Computed values

PET-OMat-S (machine-learned potential) run on TiCrCN in R3m, #160, -2% isotropic strain within the (0001) plane (remark: not the ground state) finished: strain energy = 8.810 meV per atom, mean biaxial stress (tension positive) = -7.914 GPa
PBEsol run on CeCdCuO4 in I4mm finished: formation enthalpy = -1.85 eV atom⁻¹